Simulation summary

tetragonal TiAu2 (space group No. 139), Pt dopant on a Ti site (Pt(Ti)), 1 in 9
functional: PBEsol+DMFT
maximum PM-phase persistent d-shell moment: 0.454 Bohr magnetons
largest instantaneous d-shell moment m_inst: 1.683 Bohr magnetons

tetragonal Co2Cu2Al(001) (space group No. 139), 21.3 Å film
functional: PBEsol+DMFT
maximum PM-phase persistent d-shell moment: 0.578 Bohr magnetons
largest instantaneous d-shell moment m_inst: 1.445 Bohr magnetons
quasiparticle mass enhancement 1/Z: 1.891

Ba3Ti2O6 (space group I4/mmm), (101) surface, 3.9 Å film
functional: PBEsol+DMFT
maximum PM-phase persistent d-shell moment: 0.889 Bohr magnetons
largest instantaneous d-shell moment m_inst: 1.371 Bohr magnetons

tetragonal MnFe2ZnN (space group No. 123)
functional: PBEsol+DMFT
maximum PM-phase persistent d-shell moment: 1.849 Bohr magnetons
largest instantaneous d-shell moment m_inst: 2.572 Bohr magnetons

Ir6CoGa5 (space group Immm), (001) surface, 6.4 Å film
functional: PBEsol+DMFT
maximum PM-phase persistent d-shell moment: 0.781 Bohr magnetons
largest instantaneous d-shell moment m_inst: 1.580 Bohr magnetons
quasiparticle mass enhancement 1/Z: 1.244

trigonal W3VS7Te (space group No. 156), Sb dopant on a W site (Sb(W)) (site 1 of 3), 1 in 12
functional: PBEsol+DMFT
maximum PM-phase persistent d-shell moment: 0.740 Bohr magnetons
largest instantaneous d-shell moment m_inst: 1.961 Bohr magnetons

monoclinic TiGe2 (space group No. 11)
functional: PBEsol+DMFT
maximum PM-phase persistent d-shell moment: 0.073 Bohr magnetons
largest instantaneous d-shell moment m_inst: 1.631 Bohr magnetons
quasiparticle mass enhancement 1/Z: 1.125

hexagonal Mn4ZnGaC2(11-20) (space group No. 187), 5.7 Å film
functional: PBEsol+DMFT
maximum PM-phase persistent d-shell moment: 2.826 Bohr magnetons
largest instantaneous d-shell moment m_inst: 3.135 Bohr magnetons

trigonal TiCrN2 (space group No. 164)
functional: PBEsol+DMFT
remark: not the ground state
maximum PM-phase persistent d-shell moment: 2.889 Bohr magnetons
largest instantaneous d-shell moment m_inst: 3.123 Bohr magnetons

tetragonal HoPd2Si2 (space group No. 139)
functional: PBEsol+DMFT
maximum PM-phase persistent d-shell moment: 0.010 Bohr magnetons
largest instantaneous d-shell moment m_inst: 0.751 Bohr magnetons
quasiparticle mass enhancement 1/Z: 1.013

Y2NiN2 (space group I4/mmm), (110) surface, 9.7 Å film
functional: PBEsol+DMFT
maximum PM-phase persistent d-shell moment: 0.021 Bohr magnetons
largest instantaneous d-shell moment m_inst: 0.875 Bohr magnetons

V3S2 (space group I4/mmm)
functional: PBEsol+DMFT
maximum PM-phase persistent d-shell moment: 0.191 Bohr magnetons
largest instantaneous d-shell moment m_inst: 1.848 Bohr magnetons
quasiparticle mass enhancement 1/Z: 1.264

hexagonal Nb4VN5 (space group No. 187)
functional: PBEsol+DMFT
maximum PM-phase persistent d-shell moment: 0.085 Bohr magnetons
largest instantaneous d-shell moment m_inst: 1.688 Bohr magnetons

rhombohedral LiNiH3 (space group No. 166)
functional: PBEsol+DMFT
maximum PM-phase persistent d-shell moment: 0.052 Bohr magnetons
largest instantaneous d-shell moment m_inst: 0.954 Bohr magnetons
quasiparticle mass enhancement 1/Z: 1.182

monoclinic Li3SbNi2O6 (space group No. 12)
functional: PBEsol+DMFT
maximum PM-phase persistent d-shell moment: 1.880 Bohr magnetons
largest instantaneous d-shell moment m_inst: 1.911 Bohr magnetons

tetragonal FeNi7 (space group No. 123)
functional: PBEsol+DMFT
maximum PM-phase persistent d-shell moment: 2.575 Bohr magnetons
largest instantaneous d-shell moment m_inst: 2.795 Bohr magnetons